[r2SCAN+rVV10] Cs3Pu2Br7 in Cmmm, no. 65: formation energy = -1.89 eV atom⁻¹